{"compound": "the reaction CF3C(O)CHC(CF)O* → CC(O)CHC(CF3)O* + F* on Ru(0001)", "method": "harmonic transition-state theory on RPBE//rev-vdW-DF2", "log10 of the forward rate constant in s⁻¹ (200 °C)": 8.0, "log10 of the forward rate constant in s⁻¹ (300 °C)": 8.9, "log10 of the forward rate constant in s⁻¹ (400 °C)": 9.6, "log10 of the backward rate constant in s⁻¹ (300 °C, per site at unit coverages)": 2.0}
{"compound": "reaction TiCl4* → TiCl3* + Cl* on Si-terminated C54-TiSi2(111) precovered with 5.9 Cl per nm²", "system": "1.36 nm² of surface per periodic cell", "method": "harmonic transition-state theory on optB88-vdW//rev-vdW-DF2", "remark": "the same calculation in rev-vdW-DF2 missed its lab check on clean surfaces' barriers; the surface itself rearranges; the layer rearranges into a higher form than its reference, and a lower one may exist; may be too fast, as any rise to the separated fragments isn't counted", "log10 of the forward rate constant in s⁻¹ (200 °C)": 6.6, "log10 of the forward rate constant in s⁻¹ (300 °C)": 7.7, "log10 of the forward rate constant in s⁻¹ (400 °C)": 8.5}
{"compound": "surface step NH3* + Cl* → NH2* + HCl* on γ-TiAl(110) terminated by Al", "method": "harmonic transition-state theory on r2SCAN+rVV10//rev-vdW-DF2", "remark": "the same calculation in rev-vdW-DF2 missed its lab check on barriers; a lower minimum lies just before the saddle; the slab's lower magnetic state isn't used", "log10 of the forward rate constant in s⁻¹ (200 °C, per site at unit coverages)": -3.0, "log10 of the forward rate constant in s⁻¹ (300 °C, per site at unit coverages)": -0.3, "log10 of the forward rate constant in s⁻¹ (400 °C, per site at unit coverages)": 1.5}
{"compound": "reaction Ir(acac)* + H* → Ir* + Hacac* on Al/Ir-terminated IrAl(110)", "system": "Hacac: acetylacetone (enol), acac: acetylacetonate", "method": "harmonic transition-state theory on optB88-vdW//rev-vdW-DF2", "remark": "the same calculation in rev-vdW-DF2 missed its lab check on barriers", "log10 of the forward rate constant in s⁻¹ (200 °C, per site at unit coverages)": -4.0, "log10 of the forward rate constant in s⁻¹ (300 °C, per site at unit coverages)": -1.1, "log10 of the forward rate constant in s⁻¹ (400 °C, per site at unit coverages)": 1.0, "log10 of the backward rate constant in s⁻¹ (300 °C, per site at unit coverages)": 5.8}
{"compound": "BHCl2* dissociation to BHCl* + Cl* at the (111) surface of rhodium", "method": "harmonic transition-state theory on r2SCAN+rVV10//rev-vdW-DF2", "remark": "the same calculation in rev-vdW-DF2 missed its lab check on barriers; the slab's lower magnetic state isn't used; further bonds break past the saddle", "log10 of the forward rate constant in s⁻¹ (200 °C)": 11.9, "log10 of the forward rate constant in s⁻¹ (300 °C)": 12.0, "log10 of the forward rate constant in s⁻¹ (400 °C)": 12.2, "log10 of the backward rate constant in s⁻¹ (300 °C, per site at unit coverages)": 9.8, "log10 of the reaction probability per collision from the gas (300 °C)": 0.0}
{"compound": "CH3N(CH)CHCN(CH3)CH3* dissociation to CH3N(CH)CHCN(CH2)CH3* + H* at the (0001) surface of cobalt", "method": "harmonic transition-state theory on RPBE//rev-vdW-DF2", "log10 of the forward rate constant in s⁻¹ (200 °C)": 3.9, "log10 of the forward rate constant in s⁻¹ (300 °C)": 5.5, "log10 of the forward rate constant in s⁻¹ (400 °C)": 6.6, "log10 of the backward rate constant in s⁻¹ (300 °C, per site at unit coverages)": 5.5}
{"compound": "the reaction SiHI* → SiH* + I* on Si-terminated tetragonal WSi2(112)", "method": "harmonic transition-state theory on rev-vdW-DF2", "remark": "this method missed its lab check on barriers; no saddle was found on the path", "log10 of the forward rate constant in s⁻¹ (200 °C)": 12.1, "log10 of the forward rate constant in s⁻¹ (300 °C)": 12.4, "log10 of the forward rate constant in s⁻¹ (400 °C)": 12.6, "log10 of the backward rate constant in s⁻¹ (300 °C, per site at unit coverages)": 9.6}
{"compound": "CH3* dissociation to CH2* + H* at the (111) surface of platinum", "method": "harmonic transition-state theory on rev-vdW-DF2", "remark": "this method missed its lab check on barriers", "log10 of the forward rate constant in s⁻¹ (200 °C)": 5.6, "log10 of the forward rate constant in s⁻¹ (300 °C)": 6.7, "log10 of the forward rate constant in s⁻¹ (400 °C)": 7.5, "log10 of the backward rate constant in s⁻¹ (300 °C, per site at unit coverages)": 7.4}
{"compound": "reaction CO* → C* + O* on Si-terminated tetragonal MoSi2(112)", "method": "harmonic transition-state theory on RPBE//rev-vdW-DF2", "remark": "the surface itself rearranges", "log10 of the forward rate constant in s⁻¹ (200 °C)": 1.6, "log10 of the forward rate constant in s⁻¹ (300 °C)": 3.4, "log10 of the forward rate constant in s⁻¹ (400 °C)": 4.6, "log10 of the backward rate constant in s⁻¹ (300 °C, per site at unit coverages)": 1.9, "log10 of the reaction probability per collision from the gas (300 °C)": -10.3}
{"compound": "loss of one F atom from adsorbed TiH(NH2)F to the N/Ti-terminated TiN(100) surface, leaving TiH(NH2)* and F*", "method": "harmonic transition-state theory on r2SCAN+rVV10//rev-vdW-DF2", "remark": "the same calculation in rev-vdW-DF2 missed its lab check on barriers", "log10 of the forward rate constant in s⁻¹ (200 °C)": -4.1, "log10 of the forward rate constant in s⁻¹ (300 °C)": -1.2, "log10 of the forward rate constant in s⁻¹ (400 °C)": 0.8, "log10 of the backward rate constant in s⁻¹ (300 °C, per site at unit coverages)": 7.0}
{"compound": "elementary step CH2CCHCCH* + * → CH2CCH* + CHC* on Al-terminated RuAl(100)", "method": "harmonic transition-state theory on rev-vdW-DF2", "remark": "this method missed its lab check on barriers", "log10 of the forward rate constant in s⁻¹ (200 °C)": 0.0, "log10 of the forward rate constant in s⁻¹ (300 °C)": 2.4, "log10 of the forward rate constant in s⁻¹ (400 °C)": 4.1, "log10 of the backward rate constant in s⁻¹ (300 °C, per site at unit coverages)": 6.6, "log10 of the reaction probability per collision from the gas (300 °C)": 0.0}
{"compound": "the reaction CHCOH* → CCOH* + H* on Ir(211)", "method": "harmonic transition-state theory on rev-vdW-DF2", "remark": "this method missed its lab check on barriers", "log10 of the forward rate constant in s⁻¹ (200 °C)": 8.0, "log10 of the forward rate constant in s⁻¹ (300 °C)": 8.9, "log10 of the forward rate constant in s⁻¹ (400 °C)": 9.6, "log10 of the backward rate constant in s⁻¹ (300 °C, per site at unit coverages)": 5.8, "log10 of the reaction probability per collision from the gas (300 °C)": 0.0}
{"compound": "the reaction CH3CH2I* → CH2CH2I* + H* on W(110)", "method": "harmonic transition-state theory on rev-vdW-DF2", "remark": "this method missed its lab check on barriers; further bonds break past the saddle", "log10 of the forward rate constant in s⁻¹ (200 °C)": 12.1, "log10 of the forward rate constant in s⁻¹ (300 °C)": 12.1, "log10 of the forward rate constant in s⁻¹ (400 °C)": 12.1, "log10 of the backward rate constant in s⁻¹ (300 °C, per site at unit coverages)": 7.1, "log10 of the reaction probability per collision from the gas (300 °C)": 0.0}
{"compound": "cleavage of iodine from surface-bound AlI2, with AlI and I both staying adsorbed, on Al3Ta(110) terminated by aluminum", "method": "harmonic transition-state theory on r2SCAN+rVV10//rev-vdW-DF2", "remark": "the same calculation in rev-vdW-DF2 missed its lab check on barriers", "log10 of the forward rate constant in s⁻¹ (200 °C)": 7.3, "log10 of the forward rate constant in s⁻¹ (300 °C)": 8.3, "log10 of the forward rate constant in s⁻¹ (400 °C)": 9.1}
{"compound": "CHNH2* → CNH2* + H* on the Mo/N-terminated β-Mo2N(001) surface", "method": "harmonic transition-state theory on optB88-vdW//rev-vdW-DF2", "remark": "the same calculation in rev-vdW-DF2 missed its lab check on barriers", "log10 of the forward rate constant in s⁻¹ (200 °C)": 10.9, "log10 of the forward rate constant in s⁻¹ (300 °C)": 11.3, "log10 of the forward rate constant in s⁻¹ (400 °C)": 11.6, "log10 of the backward rate constant in s⁻¹ (300 °C, per site at unit coverages)": 6.0}
{"compound": "reaction CHC* → CH* + C* on Ni/Si-terminated NiSi(010) (axes b < a < c)", "method": "harmonic transition-state theory on RPBE//rev-vdW-DF2", "remark": "the saddle has no imaginary mode on a rigid slab; the barrier may be too low, as DFT didn't follow the whole path", "log10 of the forward rate constant in s⁻¹ (200 °C)": 3.8, "log10 of the forward rate constant in s⁻¹ (300 °C)": 5.4, "log10 of the forward rate constant in s⁻¹ (400 °C)": 6.6, "log10 of the backward rate constant in s⁻¹ (300 °C, per site at unit coverages)": 4.2}
{"compound": "the reaction CCCC* → CCC* + C* on Si-terminated NbSi2(10-12)", "method": "harmonic transition-state theory on rev-vdW-DF2", "remark": "this method missed its lab check on barriers; the surface itself rearranges", "log10 of the forward rate constant in s⁻¹ (200 °C)": -2.5, "log10 of the forward rate constant in s⁻¹ (300 °C)": 0.3, "log10 of the forward rate constant in s⁻¹ (400 °C)": 2.3}
{"compound": "CH2CHCC* dissociation to CHCHCC* + H* at the (111) surface of molybdenum", "method": "harmonic transition-state theory on RPBE//rev-vdW-DF2", "log10 of the forward rate constant in s⁻¹ (200 °C)": 6.6, "log10 of the forward rate constant in s⁻¹ (300 °C)": 7.7, "log10 of the forward rate constant in s⁻¹ (400 °C)": 8.4, "log10 of the backward rate constant in s⁻¹ (300 °C, per site at unit coverages)": 4.7}
{"compound": "surface reaction Al(CH3CH(CH2)CH3)(ads) + H(ads) → Al(ads) + CH3CH(CH3)CH3(ads) on CoAl(110) with Al/Co termination", "method": "harmonic transition-state theory on optB88-vdW//rev-vdW-DF2", "remark": "the same calculation in rev-vdW-DF2 missed its lab check on barriers", "log10 of the forward rate constant in s⁻¹ (200 °C, per site at unit coverages)": -7.5, "log10 of the forward rate constant in s⁻¹ (300 °C, per site at unit coverages)": -4.0, "log10 of the forward rate constant in s⁻¹ (400 °C, per site at unit coverages)": -1.5, "log10 of the backward rate constant in s⁻¹ (300 °C, per site at unit coverages)": 2.7}
{"compound": "the reaction Ru(tmm)(CO)3* → Ru(CH2C(CH)CH2)(CO)3* + H* on Ru/Si-terminated CsCl-type RuSi(110)", "system": "tmm: trimethylenemethane", "method": "harmonic transition-state theory on optB88-vdW//rev-vdW-DF2", "remark": "the same calculation in rev-vdW-DF2 missed its lab check on barriers; the barrier may be too low, as DFT didn't follow the whole path", "log10 of the forward rate constant in s⁻¹ (200 °C)": 3.5, "log10 of the forward rate constant in s⁻¹ (300 °C)": 5.1, "log10 of the forward rate constant in s⁻¹ (400 °C)": 6.3, "log10 of the backward rate constant in s⁻¹ (300 °C, per site at unit coverages)": -5.2, "log10 of the reaction probability per collision from the gas (300 °C)": -7.0}
{"compound": "reaction Al(MeCp)I2* → AlI2* + (MeCp)* on Al/Sc-terminated Al3Sc(111)", "method": "harmonic transition-state theory on r2SCAN+rVV10//rev-vdW-DF2", "remark": "the same calculation in rev-vdW-DF2 missed its lab check on barriers", "log10 of the forward rate constant in s⁻¹ (200 °C)": 10.7, "log10 of the forward rate constant in s⁻¹ (300 °C)": 11.0, "log10 of the forward rate constant in s⁻¹ (400 °C)": 11.2, "log10 of the backward rate constant in s⁻¹ (300 °C, per site at unit coverages)": 8.4, "log10 of the reaction probability per collision from the gas (300 °C)": 0.0}
{"compound": "reaction N2H4* + Cl* → NH2NH* + HCl* on the Hf/N-terminated HfN(100) surface", "method": "harmonic transition-state theory on optB88-vdW//rev-vdW-DF2", "remark": "the same calculation in rev-vdW-DF2 missed its lab check on barriers; the program warned about an electronic state; freeing the products takes more than this barrier; probably too high; only an estimate, as no saddle converged; a reactant or product has no intact minimum", "log10 of the forward rate constant in s⁻¹ (200 °C, per site at unit coverages)": -2.2, "log10 of the forward rate constant in s⁻¹ (300 °C, per site at unit coverages)": 0.8, "log10 of the forward rate constant in s⁻¹ (400 °C, per site at unit coverages)": 2.8}
{"compound": "cleavage of chlorine from surface-bound MoCl4, with MoCl3 and Cl both staying adsorbed, on Mo3Si(110) terminated by silicon", "method": "harmonic transition-state theory on r2SCAN+rVV10//rev-vdW-DF2", "remark": "the same calculation in rev-vdW-DF2 missed its lab check on barriers; it probably has a faster way to split", "log10 of the forward rate constant in s⁻¹ (200 °C)": 11.7, "log10 of the forward rate constant in s⁻¹ (300 °C)": 11.9, "log10 of the forward rate constant in s⁻¹ (400 °C)": 12.1, "log10 of the backward rate constant in s⁻¹ (300 °C, per site at unit coverages)": 7.2, "log10 of the reaction probability per collision from the gas (300 °C)": 0.0}
{"compound": "the reaction HCl* + O* → OH* + Cl* on Al-terminated θ-CuAl2(001)", "method": "harmonic transition-state theory on RPBE//rev-vdW-DF2", "remark": "no saddle, as the path falls straight to the products", "log10 of the forward rate constant in s⁻¹ (200 °C, per site at unit coverages)": 11.4, "log10 of the forward rate constant in s⁻¹ (300 °C, per site at unit coverages)": 11.5, "log10 of the forward rate constant in s⁻¹ (400 °C, per site at unit coverages)": 11.6}